## SnSi₄C₇ in No. 174
GFN1-xTB (tight binding) results
lowest optical phonon at the zone centre (negative if imaginary): -133.5 cm⁻¹

## ordered In₀.₅Ga₀.₂₅Al₀.₂₅Sb in No. 156, +2.4% biaxial strain in the (0001) plane, other dimensions held
PET-MAD-S 1.6 (machine-learned potential) results
lowest optical phonon at the zone centre (negative if imaginary): 31.70 cm⁻¹

## CaBe₂As₂ (calcium beryllium arsenide) in No. 164, +1% uniaxial strain along [0001]
r2SCAN meta-GGA results
lowest optical phonon at the zone centre (negative if imaginary): 92.46 cm⁻¹

## B₁₂PbSn in No. 123
PET-MAD-S 1.6 (machine-learned potential) results
lowest optical phonon at the zone centre (negative if imaginary): -58.96 cm⁻¹

## GeO, sheet
DFT (PBEsol) results
lowest optical phonon at the zone centre (negative if imaginary): 118.8 cm⁻¹

## BSbO₄ in No. 82
DFT (PBEsol) results
lowest optical phonon at the zone centre (negative if imaginary): 169.2 cm⁻¹
mean electronic relative permittivity: 3.521
long-wavelength refractive index (mean over directions): 1.876
birefringence (extraordinary less ordinary index): 0.043

## KPb₂PCl₂ in No. 187, at 2 GPa
PET-MAD-S 1.6 (machine-learned potential) results
lowest optical phonon at the zone centre (negative if imaginary): 42.63 cm⁻¹

## Sr₂LaNbO₆ (strontium lanthanum niobium oxide) in No. 123
DFT (PBE) results
lowest optical phonon at the zone centre (negative if imaginary): -283.2 cm⁻¹